- Ga2Se2S3 in C2/m: r2SCAN+D3(BJ) (remark: doubtful: the cell and its end members may not have kept one structure) ΔE_mix vs. C2/m Ga2Se5 and C2/m Ga2S5 -2.338 meV per atom
- Ga2SeS4 in C2/m, monoclinic: HSE06+D3(BJ) (remark: doubtful: the cell and its end members may not have kept one structure) ΔE_mix vs. C2/m Ga2Se5 and C2/m Ga2S5 -72.06 meV per atom